DFT-LDA gives Al₂S₂Se in C2/m, No. 12 (remark: doubtful) an electron effective mass m* of 0.51 mₑ.

HSE06 hybrid DFT predicts that Si4GeSn3 in R3m has a min. optical phonon freq. at Γ (imag. as negative) of 38.51 cm-1.

DFT (PBEsol) predicts that CaF2-type platinum dialuminide (+2.4% uniaxial deformation along [111]) has an electronic density of states near the Fermi level (within about 0.2 eV) of 0.396 states/eV per atom, a ⟨vF⟩ of 9.803 10⁵ m/s, an energy difference ΔE with respect to the unstrained lattice of 4.049 meV/atom and a σ (uniaxial, tension positive) of 2.930 GPa.

PET-OMAD-S (machine-learned potential) predicts that CaYGe2 in Amm2 has a volume of 22.7 Å^3/atom.